First-principles data

## SnO₂ (tetragonal, P42/mnm) with 2.08% Mo occupancy of the Sn site (5.7×10²⁰ cm⁻³), periodically repeated neutral dopants, lattice constants fixed at the undoped r2SCAN values, no SOC
TASK on r2SCAN geometries results
remark: not checked against measurements
calculated mean energy of the second-lowest majority-spin Mo d level in the gap (above the valence band edge): 2.53 eV
calculated bottom of the second-lowest majority-spin Mo d level in the gap (above the valence band edge): 2.53 eV
calculated top of the second-lowest majority-spin Mo d level in the gap (above the valence band edge): 2.54 eV
filling of the second-lowest majority-spin Mo d level in the gap: 99 %
share on Mo of the second-lowest majority-spin Mo d level in the gap: 72 %